Calculated properties

| Crystal | System | Method | Remark | Infrared intensity per cell for polarization perpendicular to the surface [km/mol] |
|---|---|---|---|---|
| otherwise hydrogen-terminated Si(110) surface | band of the rock of CH3 bonded to Si (mixed with the wag of SiH2 bonded to C and Si; Si-C stretch of CH3 bonded to Si; the lower in wavenumber of 2 such; one mode per cell) at the reacting site before the step SiH2CH3* → SiH* + CH4(g) (at two bonded surface atoms (Si-SiH2CH3 and Si-H)), cell covering 1.3 square nanometres | rev-vdW-DF2 | not checked against measurements | 5.2 |